An O atom (of a hydroxyl; neighbours Ga at 1.89 Å (which has 5 O), In at 2.27 Å (6 O), Ga at 2.31 Å (5 O); H at 1.002 Å; 1.0 Å from the defect) at interstitial H (charge +1; as a hydroxyl; nearest metals Ga at 2.5 Å, Ga at 2.6 Å, Ga at 2.7 Å, In at 2.8 Å and Zn at 2.8 Å) in amorphous InGaZnO₄ generated with a cooling rate of 270 K/ps was studied in HSE06 on r2SCAN geometries (remark: such values missed their lab check; a learned potential made the glass), where its oxygen-17 quadrupolar coupling C_Q equals -5.01 MHz and its quadrupolar asymmetry equals 0.72.